First-principles data

orthorhombic In3Al4GaAs8 [Amm2]; HSE03 (remark: doubtful: it includes the strain energy of another functional's geometry); energy of mixing from In3Ga5As8 and In3Al5As8 in the Amm2 structure -0.333 meV/atom
In3Al3Ga2As8 [Pm]; DFT-r2SCAN (remark: doubtful: it includes the strain energy of another functional's geometry); energy of mixing from In3Ga5As8 and In3Al5As8 in the Amm2 structure 0.267 meV/atom